DFT results

With DFT (PBEsol), we obtain for a 3-atom Zn cluster on bare RuAl(110) (lowest form found, unreacted with the surface) (remark: the same calculation in r2SCAN+rVV10 missed its lab check) an energy per atom to break the cluster up completely into isolated adatoms on the surface of 0.16 eV, a reaction energy for cluster(N) → cluster(N−1) + isolated adatom, all adsorbed of 0.26 eV, a ΔE per atom relative to bulk metal of -0.52 eV and a mean adsorption energy per atom relative to free atoms (positive = exothermic) of 2.10 eV.

Calculations on a 5-atom Ni cluster on β-Si3N4(10-10) with 4.5 NH2 and 4.5 NH per nm² (most favorable adsorption geometry found, cluster unreacted with the surface) with r²SCAN+rVV10 (remark: this method missed its lab check; may include a change of the surface itself; an atom lies within the surface; rests on an intact structure that is metastable against reacting with the surface) yield an energy per atom to break the cluster up completely into isolated adatoms on the surface of 1.39 eV and a reaction energy for cluster(N) → cluster(N−1) + isolated adatom, all adsorbed of 2.00 eV.

With HSE06+D3(BJ)//r²SCAN+rVV10, we obtain for Ti_2 on hydroxylated monoclinic HfO2(-111) (2.3 terminal, 2.3 bridging OH per nm²) (lowest-energy configuration found, surface reaction allowed) (remark: the same calculation in r2SCAN+rVV10 missed its lab check; may include a change of the surface itself; it reacts with the surface, and a lower structure may well be missing) an energy per atom to break the cluster up completely into isolated adatoms on the surface of 0.62 eV.

Calculations on 2-atom Fe cluster on H-covered Si(100)-(2×1), each dimer atom bearing one H (lowest-energy configuration found, surface reaction allowed) with r²SCAN+rVV10 (remark: this method missed its lab check; an atom lies within the surface; the lowest form lies wholly beneath the top layer; it reacts with the surface, and a lower structure may well be missing) yield an energy per atom to break the cluster up completely into isolated adatoms on the surface of 0.12 eV, a ΔE per atom relative to bulk metal of 1.55 eV and a mean adsorption energy per atom relative to free atoms (positive = exothermic) of 3.33 eV.